DFT results

AlCu2S3SeTl (P1) | HSEsol | alloy formation enthalpy from the I-4 parent compounds Cu2TlAlSe4 and Cu2TlAlS4: 3.295 meV per atom